α-quartz SiO2 (P3221), C on Si's site next to interstitial K, charge +1, C1 symmetry, local vibrational mode: the 4th highest of 4, in a phonon gap; r²SCAN (remark: may depend on the cell's size and k-points); fractional contribution to the mode's kinetic energy from the smaller contributor of 2 oxygen atoms 1.36 Å from the defect's carbon 0.03
bare Ru(0001), (1,3-cyclohexadiene)(p-cymene)ruthenium adsorbed on a full inhibitor layer of butanethiol (bound by BuSH → C4H9S* + ½ H2; 5.7 per nm²), 1.57 nm² cell; transition-state theory on optB88-vdW//r2SCAN+rVV10 (remark: not checked against measurements; with estimated vibrations); base-10 logarithm of the rate constant for desorption of the intact molecule in s⁻¹ at 150 °C 9.6; base-10 logarithm of the rate constant for desorption of the intact molecule in s⁻¹ at 250 °C 11.4; base-10 logarithm of the rate constant for desorption of the intact molecule in s⁻¹ at 350 °C 12.6
low-density a-InGaZnO4 model with ρ = 5.53 g·cm⁻³, O atom (bonded to 2 Ga and 1 Zn; 2.95 Å from the defect) at an O vacancy holding two H (charge 0; as two H on metals; the missing O was bonded to 1 Ga and 2 Zn; nearest metals Zn at 1.7 Å, Ga at 2.2 Å, Zn at 2.6 Å, Zn at 3.3 Å and Ga at 3.7 Å); HSE06 on r2SCAN geometries (remark: such values missed their lab check; a learned potential made the glass; includes a lasting rearrangement of the glass); ¹⁷O quadrupole coupling constant (C_Q) 5.72 MHz
unsupported (111) nanosheet comprising 5 cationic layers of orthorhombic Pca21-HfO2, polar axis c, at -1.5% biaxial strain, with 1 × (OH⁻ added on the positive face and H⁺ added on the negative face) per 44 Å² cell; one-shot HSE06 on r2SCAN+rVV10 orbitals and geometries (remark: not checked against measurements; sensitive to the arrangement of H); ionisation energy change ΔIE from the bare film (bulk band-edge reference, two-face average) -0.69 eV